formula  system  theory  remark  EA [eV]
HfTiS$_{6}$  atomically thin sheet, ε$_{biax}$ = +1% in plane  GGA-PBEsol  doubtful  5.25
GeSb2Te4  sheet  HSE06@PBE  doubtful  4.70
Ga2SeS  sheet  HSE  doubtful  3.55
TaRhS$_{4}$  atomically thin sheet  LDA  -  5.67